We ran r2SCAN meta-GGA on Sn2Mg3P4Te [P1, #1] and found that its electron mass in the lightest direction is 0.21 mₑ, its electron mass in the heaviest direction is 0.23 mₑ, its density-of-states mass of the electrons is 0.21 mₑ, its electrons' distance to the next band at their edge is 1.62 eV, its electrons' least distance to the next band, among the states near their edge is 1.39 eV and its hole mass in the lightest direction is 0.34 mₑ.
When the cesium titanium iodide Cs2TiI6 [Fm-3m, #225] is calculated with r2SCAN+rVV10, the electron mass in the lightest direction is 2.05 mₑ, the electron mass in the heaviest direction is 2.05 mₑ, the density-of-states mass of the electrons is 5.53 mₑ, the electrons' distance to the next band at their edge is 0.37 eV, the electrons' least distance to the next band, among the states near their edge is 0.00 eV and the hole mass in the lightest direction is 1.09 mₑ.
When NaBa2PuO6 [P21/c] is calculated with r2SCAN meta-GGA, the electron mass in the lightest direction is 18.77 mₑ, the density-of-states mass of the electrons is 18.81 mₑ, the electrons' distance to the next band at their edge is 0.07 eV, the electrons' least distance to the next band, among the states near their edge is 0.00 eV, the hole mass in the lightest direction is 4.44 mₑ and the hole mass in the heaviest direction is 32.61 mₑ.
When intermetallic CaMgZnBi2 [P3m1, #156] is calculated with a calculation of effective masses (r2SCAN on HSE06+D3's structure, without spin-orbit coupling), the electron mass in the lightest direction is 0.06 mₑ, the electron mass in the heaviest direction is 0.13 mₑ, the density-of-states mass of the electrons is 0.06 mₑ, the electrons' distance to the next band at their edge is 1.35 eV, the electrons' least distance to the next band, among the states near their edge is 1.29 eV and the mean hole mass is 0.29 mₑ.
When NaOH·2H2O [Pmm2, #25] is calculated with r2SCAN+rVV10, the electron mass in the lightest direction is 0.49 mₑ, the electron mass in the heaviest direction is 0.52 mₑ, the density-of-states mass of the electrons is 0.51 mₑ, the electrons' distance to the next band at their edge is 2.26 eV, the electrons' least distance to the next band, among the states near their edge is 1.73 eV and the hole mass in the lightest direction is 1.27 mₑ.
We ran r2SCAN+rVV10 on RbSbTe2 [R-3m] and found that its electron mass in the lightest direction is 0.13 mₑ, its electron mass in the heaviest direction is 1.12 mₑ, its density-of-states mass of the electrons is 0.24 mₑ, its electrons' distance to the next band at their edge is 0.83 eV, its electrons' least distance to the next band, among the states near their edge is 0.74 eV and its hole mass in the lightest direction is 0.65 mₑ.
When ZrTiS4 [P2/m] is calculated with a calculation of effective masses (r2SCAN on HSE06+D3's structure, without spin-orbit coupling), the electron mass in the lightest direction is 0.45 mₑ, the electron mass in the heaviest direction is 1.88 mₑ, the density-of-states mass of the electrons is 0.78 mₑ, the electrons' distance to the next band at their edge is 0.20 eV, the electrons' least distance to the next band, among the states near their edge is 0.16 eV and the distance from the electrons' edge to the other spin's is 0.00 eV.
We ran r2SCAN meta-GGA on defect chalcopyrite ZnGa2S4 [I-4] and found that its electron mass in the lightest direction is 0.25 mₑ, its electron mass in the heaviest direction is 0.29 mₑ, its density-of-states mass of the electrons is 0.25 mₑ, its electrons' distance to the next band at their edge is 0.75 eV, its electrons' least distance to the next band, among the states near their edge is 0.70 eV and its hole mass in the lightest direction is 1.00 mₑ.
When the barium actinium bismuth oxide Ba2AcBiO6 [I4/m, #87] is calculated with r2SCAN meta-GGA, the electron mass in the lightest direction is 0.47 mₑ, the electron mass in the heaviest direction is 0.51 mₑ, the density-of-states mass of the electrons is 0.76 mₑ, the electrons' distance to the next band at their edge is 3.48 eV, the electrons' least distance to the next band, among the states near their edge is 3.30 eV and the hole mass in the lightest direction is 1.04 mₑ.